compound  case  functional  remark  ²H quadrupole coupling constant C_Q [MHz]  asymmetry parameter η of the electric field gradient tensor
amorphous InGaZnO4 of low density (4.75 g/cm³)  H atom (neighbours Zn at 1.71 Å (which has 4 O), In at 1.81 Å (4 O); nearest O at 2.57 and 2.68 Å) at interstitial H (charge -1; as H on metal; nearest metals Zn at 1.7 Å, In at 1.8 Å, Zn at 2.9 Å, In at 3.2 Å and Ga at 3.3 Å)  HSE06 on r2SCAN geometries  such values missed their lab check, which had only other elements; a learned potential made the glass; usually not the lowest form at this charge  0.063  0.38